Crystal, Symmetry, System, Functional, Remark, Result
"slab model of the orthorhombic Pca21 ZrO2 (111) surface (free-standing, 6 cation layers)", -, "polar axis c, 1×2 cell, with 2 × (OH⁻ added on the positive face and H⁺ added on the negative face), doped with 2 Y for Zr and 1 O vacancy per 92 Å² cell, dopants in the middle layers", one-shot HSE06 on r²SCAN+rVV10 orbitals and geometries, not checked against measurements, solution energy (taking up bixbyite Y2O3 and giving off monoclinic ZrO2) 0.487 eV per Y
gaseous GeH3(NCO), -, name: (isocyanato)germane, binary-encounter-Bethe (BEB) theory on G0W0 levels//ωB97X-D3(BJ), not checked against measurements, total electron-impact ionization cross section at 100 eV 8.79 Å²; total electron-impact ionization cross section at 200 eV 7.08 Å²; total electron-impact ionization cross section at 500 eV 4.21 Å²; total electron-impact ionization cross section at 1000 eV 2.56 Å²
uncoated rutile-phase SnO2(110), -, "ordered monolayer of the carboxylic acid C13H10O2 (R-COOH → RCOO* + H*, R = biphenyl-4-yl, H* on a surface anion), 3.11 molecules per nm², 2 per cell", optB88-vdW on rev-vdW-DF2 geometries, not checked against measurements; sensitive to the slab's thickness, "reaction energy per molecule (from the uncoated surface and the gas, negative if favourable) -3.13 eV"
SiH2CH3 on Si-terminated TaSi2(10-12) with 9.2 Cl atoms per nm² preadsorbed, -, 1.53 nm² cell, optB88-vdW//rev-vdW-DF2, "the same calculation in rev-vdW-DF2 missed its lab check on clean surfaces; the surface itself rearranges; the layer rearranges into a higher form than its reference, and a lower one may exist; an adsorbed state may be short-lived; the layer has a lower arrangement that the search missed; may include a further rebuilding of the surface; the layer is metastable", "formation energy (against CH4(g), SiH4(g) and H2(g)) 0.74 eV; change in adsorption energy from the clean surface (positive if weaker) 1.36 eV"
wurtzite zinc monoxide, P6_3mc, "As_{O}, net spin 1 μB at charge +2 and 2 μB at charge +1, in a metastable form at charge +2", DD-r²SCAN, one charge is never the lowest (negative U); a lower electronic state was found; such values missed their lab check, emission width at 0 K (electron capture at charge +2) 0.37 eV
low-cristobalite SiO2(101) (single-silanol coverage: 4.9 nm⁻²), -, "band of the symmetric Si-C stretch of CH3 bonded to Si (mixed with the symmetric Si-O stretch of O bonded to two Si; one mode per cell) at the reacting site before the step O-SiMe3* + Sn(NMe2)4 → O-Sn(NMe2)3* + SiMe3(NMe2) (earlier: SiMe3(NMe2) binds at O-H and loses NMe2 as HNMe2), 1.6 nm² cell", PBEsol, -, mean length of the stretching bonds 1.864 Å
amorphous GaZnO_x (Ga/Zn = 1/2), -, "O atom (bonded to 2 Ga and 1 Zn; 2.84 Å from the defect) at an O vacancy holding one H (charge +1; as H on metal; the missing O was bonded to 2 Ga and 1 Zn; nearest metals Ga at 2.1 Å, Zn at 2.3 Å, Ga at 2.4 Å, Ga at 3.0 Å and Zn at 3.2 Å)", r2SCAN, "not checked against measurements; a learned potential made the glass; includes a lasting rearrangement of the glass; without the cell's charged background, about 0.2 eV higher per unit of positive charge; with the core hole its sign may differ", initial-state O 1s binding-energy shift (relative to its element's mean in the defect-free film) 0.05 eV; initial-state O 1s binding-energy shift (relative to the same atom without the defect) -0.22 eV
reaction MoH2Cp2* → MoH2(Cp)* + (Cp)* on Si-terminated Mo5Si3(110), -, -, harmonic transition-state theory on RPBE//rev-vdW-DF2, the saddle has no imaginary mode on a rigid slab; DFT didn't follow the whole path, "log10 of the backward rate constant in s⁻¹ (300 °C, per site at unit coverages) -1.6; log10 of the reaction probability per collision from the gas (300 °C) -7.7"
amorphous Ta2O5 with a surface OH density of 4.7 nm⁻², -, "surface O atom (bonded to 2 Ta, and to Zr of the adsorbate; 1.6 Å below the adsorbate-free surface's top heavy atom) beside the adsorbed product of the step O-H* + Zr(NEtMe)4 → O-Zr(NEtMe)3* + HNEtMe, coverage 0.79 per nm²", r²SCAN+rVV10, "one small patch, and a learned potential made the glass; the surface is metastable, as it has a lower form; the product may have lower forms", shortest bond length O-Ta 2.00 Å; longest bond length O-Ta 2.05 Å; bond length O-Zr (to the adsorbate) 2.35 Å
amorphous InGaO_x (In/Ga = 3/1), -, "O atom (bonded to 3 In and 1 Ga; 3.64 Å from the defect) at an O vacancy (charge +2; the missing O was bonded to 3 In; nearest metals In at 2.2 Å, In at 2.3 Å, In at 2.4 Å, Ga at 3.6 Å and Ga at 3.8 Å)", LAK on r²SCAN geometries, such values missed their lab check; a learned potential made the glass; includes a lasting rearrangement of the glass, quadrupole coupling C_Q of ¹⁷O 2.78 MHz
Cl on the Co sublattice at the Σ5 (310)[001] symmetric tilt GB of CoSi2 with the fluorite structure, -, one solute atom per 0.89 nm², r2SCAN, not checked against measurements, segregation energy from a substitutional site in bulk CoSi2 (negative if bound) (most stable site) -0.60 eV
Zr(NEtMe)4 adsorbed on bare In0.5Ga0.5As(110), -, "coverage 0.51 per nm², intact", rev-vdW-DF2//r²SCAN+rVV10, the same calculation in r2SCAN+rVV10 missed its lab check; the alloy is an ordered stand-in, adsorption energy (negative if bound) -1.52 eV